Simulation summary

Crystal & Space group & Case & Theory & Compression modulus [GPa] \\
\hline
HfNbSi2C4 & P3m1 & - & PET-OMat-S (machine-learned potential) & 174 \\
ordered CuIn0.5Ga0.5O2 & R-3m, No. 166 & - & hybrid DFT (HSE06) & 150 \\
Zr3Ga3Al2 & Pmmm, No. 47 & - & PET-OMAD-S (machine-learned potential) & 97 \\
CsNa2NbSe4 & I-42m & - & DFT (r2SCAN) & 19 \\
Sn2BAs & Cmcm, No. 63 & - & PET-OMAD-S (machine-learned potential) & 65 \\
TaNi2Al5 & I4/mmm & at 6 GPa & PET-OMAD-S (machine-learned potential) & 165 \\
Zr7Mn2 & C2/m, No. 12 & - & PET-OMat-S (machine-learned potential) & 101 \\
Zr3HfAl2C2 & P-3m1 & - & SevenNet-l3i5 (machine-learned potential) & 124 \\